{"formula": "amorphous form of InGaZnO4", "case": "O atom (of those within 4 Å) whose 1s level changes most at an O vacancy holding one H (charge +1)", "xc": "HSE06 ΔSCF on r2SCAN geometries", "remark": "not checked against measurements; a learned potential made the glass; without the cell's charged background, about 0.2 eV higher per unit of positive charge; some sites aren't minima in HSE06; some sites include a lasting rearrangement of the glass", "site-averaged O 1s CLS (48 sites, site BE minus mean O BE in the defect-free film) [eV]": 0.17, "shift in O 1s core-electron binding energy (ΔCEBE) from the O average of the film without defects, minimum of 48 sites [eV]": -0.51, "O 1s binding energy minus its mean over O atoms in the defect-free film, highest of 48 sites [eV]": 1.02, "O 1s core-level binding energy shift relative to the O average in the defect-free film, averaged over the 3 sites bonded to 1 Ga and 2 Zn [eV]": 0.32, "O 1s core-level binding energy shift relative to the O average in the defect-free film, averaged over the 3 sites bonded to 2 In and 1 Ga [eV]": -0.07, "mean O 1s core-level binding-energy shift over the 7 sites bonded to 2 In, 1 Ga and 1 Zn (relative to the O mean in the defect-free film) [eV]": 0.12}